formula & space group & functional & remark & ΔH_mix relative to Zr3N2 (Immm) and Zr3C2 (Immm) [meV/atom] \\
\hline
Zr3CN & Imm2, #44 & AM05 & doubtful: it includes the strain energy of another functional's geometry & -22.05 \\